Simulation summary

monoclinic CsIBr6 (C2/m) / r2SCAN / volume: 41.1 Å³/atom
Fe5CoNi (R3m) / PBEsol+DMFT / largest lasting moment of a d shell in the paramagnet: 0.962 μB / largest instantaneous moment of a d shell: 2.038 μB / mass enhancement of the quasiparticles: 2.006
tetragonal NbVO5 (P4/nmm) / HSE06 / density: 3.959 g/cm³ / mean distance to the nearest neighbour: 1.710 Å / lattice constant a: 6.744 Å / lattice constant c: 4.129 Å / mean distance from the V site to its 4 nearest neighbours: 1.696 Å
trigonal Ag3Ir2Co5 (P3m1) / v2-sregTM / density of states within about 0.2 eV of the Fermi level: 0.870 states/eV per atom / spin polarisation near the Fermi level: -26.39 % / largest spin moment on one atom: 1.818 μB
phenanthrene (C14H10), under an applied pressure of 6 GPa / optB88-vdW / calculated band gap: 2.12 eV
stannite-type CuMn2InSe4 (I-42m), +1% [110] uniaxial strain, lateral dimensions fixed / LC-ωPBE / net moment: 0.00 μB/atom
W2GeSn3 (Cm) / PET-OMAD-S (machine-learned potential) / energy of formation: 0.27 eV/atom
triclinic AlGa4NP4 (P1), -0.8% (001) biaxial strain / HSE06 / calculated smallest direct gap: 2.546 eV / energy relative to the unstrained cell: 1.460 meV/atom / mean in-plane stress, positive in tension: -1.602 GPa
rhombohedral Ba3PdO4 (R-3c) / r2SCAN / volume: 19.0 Å³/atom
orthorhombic C2N2S2Se (Pnma), biaxially strained by +3.6% in the (001) plane, cell otherwise fixed / HSE06+D3(BJ) / calculated band gap: 3.31 eV
GaNbO4 (C2/m), +1.5% uniaxial strain along [100], other dimensions held / PBEsol / energy relative to the unstrained cell: 1.859 meV/atom / uniaxial stress, positive in tension: 3.591 GPa
La3CuSnSe7 (P63) / HSE06 / calculated band gap: 2.27 eV
KRhF6 (R-3) / HSE06 / largest spin moment on one atom: 1.357 μB
monoclinic Zn4S2SeTe (Pm), -1.6% (001) biaxial strain / GW (G₀W₀@r2SCAN) / calculated band gap: 1.87 eV
BaSrAgP (F-43m) / LDA / volume: 26.8 Å³/atom
rhombohedral CdIn2O4 (R3m) / SevenNet-0 (machine-learned potential) / shear modulus (Hill average): 39.06 GPa / Young's modulus (Hill average): 106.4 GPa / elastic constant C11: 191.3 GPa / elastic constant C12: 103.2 GPa / elastic constant C13: 94.84 GPa / elastic constant C33: 192.5 GPa
CsLiHgF6 (P-31m) / r2SCAN / energy of formation: -1.79 eV/atom
ZrCoGa2 (Cmcm) / HSE06 / density of states within about 0.2 eV of the Fermi level: 0.364 states/eV per atom / shear modulus (Hill average): 78.08 GPa / Young's modulus (Hill average): 199.7 GPa / Poisson's ratio (Hill average): 0.279 / longitudinal speed of sound in a polycrystal: 5.665 km/s / transverse speed of sound in a polycrystal: 3.136 km/s
orthorhombic FeTe (Cmcm) / PBEsol / net moment: 0.00 μB/atom
rhombohedral Ca4N2BrI (R-3m) / r2SCAN+rVV10 / energy of formation: -1.64 eV/atom
double perovskite Ba2ScNbO6 (Fm-3m) / SevenNet-0+D3(BJ) (machine-learned potential) / volume: 14.2 Å³/atom
tetragonal Mn5Te4 (I4/m), spin-polarized, FM / r2SCAN / net moment: 2.52 μB/atom
rhombohedral Ca6W2N6O (R-3), under an applied pressure of 9 GPa / r2SCAN+rVV10 / onset of strong absorption (10 per μm): 1.880 eV / reflectance at 589 nm: 26.34 % / refractive index at 589 nm: 2.911 / extinction coefficient at 589 nm: 0.715 / refractive index at 193 nm: 1.983 / extinction coefficient at 193 nm: 1.453
hexagonal HfTiAsSb (P6_3mc) / revTPSS / density of states within about 0.2 eV of the Fermi level: 0.654 states/eV per atom